First-principles data

HSE12 gives a germanium-on-aluminum substitution (Ge_Al) in InGaAlSb3 (Amm2, #38) (1 of 4 replaced) a density of states within about 0.4 eV of the Fermi level of 0.255 states/eV per atom. DFT-r2SCAN gives an iron-on-platinum substitution (Fe_Pt) (site 1 of 2) in CoPt3Ni4 (P4/mmm, #123) (with 8.33% iron) a density of states within about 0.4 eV of the Fermi level of 0.977 states/eV per atom, a spin polarisation near the Fermi level of -60.79 %, a net spin moment of the cell of 26.92 μB and a largest spin moment on one atom of 3.295 μB. DFT-PBEsol predicts that the neutral hydrogen interstitial (H_i) in La2Rh3Al (R-3m, #166) (24-atom supercell) has a density of states within about 0.4 eV of the Fermi level of 0.451 states/eV per atom. DFT-HSE06 predicts that Y25Sb5Se19Cl (C2, #5) has a density of states within about 0.4 eV of the Fermi level of 0.429 states/eV per atom.